HSE06 hybrid DFT gives a neutral molybdenum antisite on the tantalum site (Mo(Ta)) (site 3 of 3) in tetragonal Mo3Ta5 in P4/mmm (32-atom cell, Mo-rich) (remark: doubtful: it includes the strain energy of another functional's geometry) a formation energy of -0.3 eV.
BEEF-vdW gives a neutral zinc vacancy defect (Vac(Zn)) (next to 4 Se) in orthorhombic ordered Cd0.5Zn0.5S0.25Se0.75 in Amm2 (32-atom cell, from the pure elements) (remark: doubtful: it includes the strain energy of another functional's geometry) a formation energy of 3.0 eV.
r²SCAN-L gives neutral hydrogen in an interstitial position (H(i)) in trigonal W3TaS3Se5 in P3m1 (36-atom cell, from the pure elements) (remark: doubtful: it includes the strain energy of another functional's geometry) a formation energy of -0.7 eV.
SevenNet-0 (machine-learned potential) gives a neutral N vacancy (site 1 of 3) in HfNb5C3N3 in P3m1 (48-atom cell, from the pure elements) a formation energy of 1.4 eV.
r2SCAN meta-GGA predicts that a neutral In vacancy (site 4 of 5) in In5PAsSb3 in Imm2 (30-atom cell, from the pure elements) has a formation energy of 3.2 eV.
r2SCAN meta-GGA gives a neutral Co-on-Ti antisite in TiTaIr2Co4 in Pmm2 (32-atom cell, from the pure elements) (remark: doubtful) a formation energy of 1.3 eV.
HSE06+D3(BJ) gives a neutral selenium antisite on the sulfur site (Se(S)) (next to 3 Ga) in monoclinic ordered In0.5Ga0.5S0.25Se0.75 in Pm (32-atom cell, from the pure elements) (remark: doubtful: it includes the strain energy of another functional's geometry) a formation energy of 0.2 eV.
PET-OMAD-S (machine-learned potential) predicts that a neutral Ti vacancy (15-fold site) in Ti4Al3 in Cmmm (28-atom cell, Al-rich) has a formation energy of 2.6 eV.
DFT (PBEsol) predicts that a neutral hafnium antisite on the aluminum site (Hf(Al)) in tetragonal Al2GaHf in I4/mmm (36-atom cell, from the pure elements) has a formation energy of 1.2 eV.
HSE06 hybrid DFT gives a neutral rhodium self-interstitial (Rh(i)) in hexagonal Ga6Rh4Sr in P-6m2 (33-atom cell, from the pure elements) (remark: doubtful: it includes the strain energy of another functional's geometry) a formation energy of 1.4 eV.
PET-OMat-S (machine-learned potential) gives a neutral barium vacancy defect (Vac(Ba)) (next to 6 Ag and 1 Ga) in orthorhombic GaAg3Ba4 in Pmm2 (32-atom cell, from the pure elements) a formation energy of 1.4 eV.
DFT (PBEsol) predicts that a neutral magnesium vacancy defect (Vac(Mg)) (8-fold site) in tetragonal ordered Ba0.75Sr0.25Mg in P4/mmm (32-atom cell, from the pure elements) has a formation energy of 0.6 eV.
r2SCAN meta-GGA predicts that neutral fluorine in an interstitial position (F(i)) in tetragonal ordered Mo0.5W0.5O3 in P4mm (32-atom cell, from the pure elements) has a formation energy of 0.4 eV.
MACE-MPA-0 (machine-learned potential) predicts that a neutral cobalt vacancy defect (Vac(Co)) (site 2 of 4) in monoclinic NiCo8Zr3 in Cm (36-atom cell, from the pure elements) has a formation energy of 1.9 eV.
SCAN+rVV10 predicts that a neutral Sb interstitial in SrPdSb in P63/mmc (24-atom cell, from the pure elements) (remark: doubtful: it includes the strain energy of another functional's geometry) has a formation energy of 0.8 eV.
DFT (PBEsol) predicts that a neutral Zn vacancy in CaZn4Al2 in I4/mmm (28-atom cell, from the pure elements) has a formation energy of 0.3 eV.